First-principles data

Crystal & Space group & System & Functional & Remark & Result & experimental value \\
\hline
In2AgPt3 & P4/mmm, No. 123 & - & WC & - & refractive index at 193 nm 1.692; optical extinction coefficient at a wavelength of 193 nm 2.220 & - \\
Ru2MoNb3 & P4/mmm, No. 123 & -1% isotropic strain within the (001) plane & DFT (PBEsol) & - & V/N 15.6 Å³/atom & - \\
BiAlSiS & P3m1, No. 156 & - & HSE06+D3(BJ) & - & calculated energy gap 0.69 eV & - \\
Ti2NbSiGe5 & C2 & - & HSE06 hybrid DFT & - & calculated energy gap 0.00 eV & - \\
Sn2VS4Se2 & P-3m1, No. 164 & - & TM & - & net magnetic moment μ 0.11 Bohr magnetons per atom & - \\
Mg4Cd2S3Se3 & P3m1, No. 156 & - & r2SCAN meta-GGA & - & calculated Eg (direct) 2.058 eV & - \\
BaSBr & Immm, No. 71 & - & HSE06 hybrid DFT & - & calculated Eg (direct) 3.451 eV & - \\
MoW4Nb3 & P4/mmm, No. 123 & - & DFT (PBEsol) & - & elastic stiffness c33 451.5 GPa; elastic stiffness c44 94.10 GPa; Poisson's ratio from the Hill-averaged bulk and shear moduli 0.315; polycrystalline longitudinal elastic wave velocity vl 5.403 km s⁻¹; transverse wave speed cT in a polycrystalline solid 2.807 km s⁻¹; elastic-constant Debye temperature TD 369.3 K & - \\
FeV2S6 & C2/m & - & r2SCAN+D3(BJ) & doubtful: it includes the strain energy of another functional's geometry & formation energy -0.85 eV atom⁻¹ & - \\
Sn2NiU & P4/nmm, No. 129 & - & BEEF-vdW & not the ground state; doubtful & formation energy -0.21 eV atom⁻¹ & - \\
Pb4CdZnSr4O2S12 & P-4, No. 81 & - & DFT (PBEsol) & - & G_VRH 17.31 GPa; E_VRH 45.45 GPa; elastic stiffness c11 63.14 GPa; elastic stiffness c12 34.71 GPa; elastic stiffness c13 23.26 GPa & - \\
Zn6BeSe7 & R3m, No. 160 & - & r2SCAN meta-GGA & - & calculated energy gap 2.07 eV & - \\
β-cristobalite SiO2 & I-42d, No. 122 & -1.2% isotropic strain within the (100) plane & SCAN+rVV10 & - & harmonic mean of the directional hole effective masses 4.339 m0; strain energy per atom 1.725 meV atom⁻¹; mean in-plane stress σ∥ (positive = tensile) -1.196 GPa & - \\
FeCoSi & P63/mmc & - & DFT (PBEsol) & - & near-Fermi-level density of states (DOS, window half-width ≈ 0.2 eV) 1.043 states/eV per atom; spin polarisation in the vicinity of the Fermi level -43.55 %; maximum local spin moment 1.885 μB & - \\
Ni2PdCuIn8 & P422 & - & HSE12+SOC & - & V/N 19.3 Å³/atom & - \\
In3RhIr2Zr3 & P-62m, No. 189 & - & PET-MAD-S 1.6 (machine-learned potential) & - & formation energy -0.75 eV atom⁻¹ & - \\
alpha-Li3N & - & +2% biaxial strain in (0001), no Poisson relaxation & DFT-LDA & - & calculated energy gap 1.22 eV & unstrained Li3N (P6/mmm): band gap 2.2 eV (300 K) \\
Sn2Pb2STe3 & Pmmm, No. 47 & - & PET-OMAD-S (machine-learned potential) & - & V/N 30.5 Å³/atom & - \\
Y5CsS8 & C2/m, No. 12 & -1.2% isotropic strain within the (001) plane & HSE06 hybrid DFT & - & calculated Eg (direct) 3.212 eV & - \\
Ca2MgNi4In3 & P-4m2 & - & DFT (PBEsol) & - & near-Fermi-level density of states (DOS, window half-width ≈ 0.2 eV) 0.608 states/eV per atom & - \\
FePt3Pd3 & Cm & - & DFT (PBEsol) & - & near-Fermi-level density of states (DOS, window half-width ≈ 0.2 eV) 1.196 states/eV per atom; spin polarisation in the vicinity of the Fermi level -11.20 %; maximum local spin moment 3.170 μB & - \\
Mn2FePtPd2 & P4mm & - & r2SCAN+rVV10 & not the ground state & net magnetic moment μ 2.11 Bohr magnetons per atom & - \\
NbIn3O7 & C2221, No. 20 & - & r2SCAN meta-GGA & - & harmonic mean of the directional hole effective masses 1.516 m0 & - \\
HfS2 & - & two-dimensional (2D) nanosheet & DFT (PBEsol) & - & calculated Eg (direct) 1.968 eV & - \\
FeMnYGe2 & I-4m2, No. 119 & +0.75% isotropic strain within the (001) plane & SevenNet-l3i5 (machine-learned potential) & - & strain energy per atom 0.869 meV atom⁻¹; mean in-plane stress σ∥ (positive = tensile) 1.103 GPa & - \\
Nb5Pb & Cmmm & - & r2SCAN meta-GGA & - & a-axis length 4.677 angstrom; b lattice parameter 13.82 angstrom; c 3.497 angstrom; crystal density 9.870 g/cm^3; average nearest-neighbor distance 2.842 angstrom; min. Pb–1NN distance 2.920 angstrom & - \\
NbTaO & P4mm, No. 99 & - & r2SCAN+D3(BJ) & - & V/N 13.2 Å³/atom & - \\
CsCl-type FeCo & - & +1.5% isotropic strain within the (110) plane & LDA+SOC & - & net magnetic moment μ 2.18 Bohr magnetons per atom & unstrained FeCo (ordered CsCl type, Pm-3m): saturation moment per atom 2.5 μB (298 K, atomically ordered, approximate value) \\
AgCo & P21/m, No. 11 & - & DFT (PBEsol) & - & ⟨dNN⟩ (Co site, 12-fold coordination) 2.705 angstrom & - \\
Bi3In3Pd & I4mm, No. 107 & - & PET-MAD-S 1.6 (machine-learned potential) & - & formation energy -0.03 eV atom⁻¹ & - \\
Hf6Co4Cu5Au & Amm2 & -0.8% uniaxial strain along [001] & HSE06 hybrid DFT & - & calculated energy gap 0.00 eV & - \\
bcc Ag & - & uniaxial strain ε = +3.6% along [001] & r2SCAN meta-GGA & - & near-Fermi-level density of states (DOS, window half-width ≈ 0.2 eV) 0.267 states/eV per atom; mean Fermi velocity ⟨vF⟩ 14.49 10⁵ m/s; uniaxial tensile stress (negative in compression) -1.107 GPa & - \\